First-principles data

Compound	Case	Theory	Remark	Result
amorphous GeSe	reaction Ge-Se + H2O → Ge-OH + H-Se of one molecule with one Ge-Se bond, at one 2.43 Å bond picked for a low transition state, with the attacked Ge bonded to 2 Se and 2 Ge, and the leaving Se to 2 Ge at an angle of 94° to the bond	r2SCAN+rVV10	a learned potential made the glass	theoretical E<sub>g</sub>(Γ) before the molecule arrives 1.00 eV; theoretical band gap E<sub>g</sub> of the simulation cell (Γ point, pre-reactive complex) 0.95 eV; theoretical HOMO–LUMO gap of the product cell at Γ 0.91 eV
InGaZnO<sub>4</sub> in the amorphous state	reaction Ga-O + NH3 → Ga-NH2 + H-O of one molecule with one Ga-O bond, at one 1.85 Å bond picked for a low product, with the attacked Ga bonded to 5 O, and the leaving O to 1 Ga and 2 In at angles of 97° and 150° to the bond	PBE0-D3(BJ) on r2SCAN+rVV10 geometries	a learned potential made the glass	theoretical E<sub>g</sub>(Γ) before the molecule arrives 3.34 eV; theoretical band gap E<sub>g</sub> of the simulation cell (Γ point, pre-reactive complex) 3.39 eV
hydrogen-free silicon oxycarbide glass with 9 atomic percent carbon (simulated as Si<sub>42</sub>C<sub>10</sub>O<sub>64</sub>)	reaction Si-C + HCl → Si-Cl + H-C of one molecule with one Si-C bond, at one 1.88 Å bond picked for a low transition state, with the attacked Si bonded to 2 O and 2 C, and the leaving C to 4 Si at angles of 87°, 109° and 139° to the bond	PBE0-D3(BJ) on r2SCAN+rVV10 geometries	the glass is a bond-switching model	theoretical E<sub>g</sub>(Γ) before the molecule arrives 6.84 eV; theoretical band gap E<sub>g</sub> of the simulation cell (Γ point, pre-reactive complex) 6.84 eV; theoretical gamma-point energy gap of the simulation cell at the TS geometry 5.76 eV; theoretical HOMO–LUMO gap of the product cell at Γ 6.93 eV
Y<sub>2</sub>Si<sub>2</sub>O<sub>7</sub> in the amorphous state	reaction Y-O + NH3 → Y-NH2 + H-O of one molecule with one Y-O bond, at one 2.39 Å bond picked for a low transition state, with the attacked Y bonded to 8 O, and the leaving O to 1 Si and 2 Y at angles of 92° and 112° to the bond	PBE0-D3(BJ) on r2SCAN+rVV10 geometries	a learned potential made the glass	theoretical E<sub>g</sub>(Γ) before the molecule arrives 6.63 eV; theoretical band gap E<sub>g</sub> of the simulation cell (Γ point, pre-reactive complex) 6.70 eV; theoretical gamma-point energy gap of the simulation cell at the TS geometry 6.63 eV; theoretical HOMO–LUMO gap of the product cell at Γ 6.45 eV
Al<sub>2</sub>SiO<sub>5</sub> in the amorphous state	reaction Al-O + NH3 → Al-NH2 + H-O of one molecule with one Al-O bond, at one 1.8 Å bond picked as typical, with the attacked Al bonded to 4 O, and the leaving O to 3 Al at angles of 123° and 127° to the bond	PBE0-D3(BJ) on r2SCAN+rVV10 geometries	a learned potential made the glass; the attacked bond doesn't fully break	theoretical gamma-point energy gap of the simulation cell at the TS geometry 6.54 eV; theoretical HOMO–LUMO gap of the product cell at Γ 6.47 eV
amorphous GeS2	reaction Ge-S + HCl → Ge-Cl + H-S of one molecule with one Ge-S bond, at one 2.27 Å bond picked as typical, with the attacked Ge bonded to 4 S, and the leaving S to 2 Ge at an angle of 82° to the bond	PBE0-D3(BJ) on r2SCAN+rVV10 geometries	a learned potential made the glass	theoretical E<sub>g</sub>(Γ) before the molecule arrives 3.00 eV; theoretical band gap E<sub>g</sub> of the simulation cell (Γ point, pre-reactive complex) 3.04 eV; theoretical HOMO–LUMO gap of the product cell at Γ 2.98 eV
CaMgSi<sub>2</sub>O<sub>6</sub> in the amorphous state	reaction Ca-O + HF → Ca-F + H-O of one molecule with one Ca-O bond, at one 2.36 Å bond picked as typical, with the attacked Ca bonded to 6 O, and the leaving O to 1 Si, 1 Mg and 1 Ca at angles of 104° and 129° to the bond	PBE0-D3(BJ) on r2SCAN+rVV10 geometries	a learned potential made the glass; the attacked bond doesn't fully break	theoretical gamma-point energy gap of the simulation cell at the TS geometry 6.27 eV; theoretical HOMO–LUMO gap of the product cell at Γ 6.27 eV
Ta<sub>2</sub>O<sub>5</sub> in the amorphous state	reaction Ta-O + CH3OH → Ta-OCH3 + H-O of one molecule with one Ta-O bond, at one 1.97 Å bond picked for a low transition state and for a low product, with the attacked Ta bonded to 6 O, and the leaving O to 2 Ta at an angle of 171° to the bond	PBE0-D3(BJ) on r2SCAN+rVV10 geometries	a learned potential made the glass; the attacked bond doesn't fully break	theoretical gamma-point energy gap of the simulation cell at the TS geometry 5.35 eV; theoretical HOMO–LUMO gap of the product cell at Γ 5.31 eV